Calculated properties

According to GGA-PBEsol, tetragonal HfTi3P2 in #107 has an elastic modulus C33 of 337.6 GPa, an elastic modulus C44 of 90.11 GPa, a Drude plasma energy ħω_p averaged over directions of 3.814 eV, an intraband plasma energy for polarisation parallel to the basal plane of 4.375 eV, an intraband plasma energy for polarisation parallel to the c axis of 2.316 eV and a ρ × λ (directional average) of 14.38 10⁻¹⁶ Ω m². At the HSE level, trigonal BaSrCa2O2S2 in #156 (in the BaSrCd2O2S2 lattice) shows a calculated bandgap energy of 4.68 eV. At the mBJ level, rhombohedral KInO2 in #160 shows a calculated bandgap energy of 4.24 eV. According to rev-vdW-DF2, orthorhombic Sr2Cu2In in #71 has a cell volume per atom of 25.7 Å³ per atom.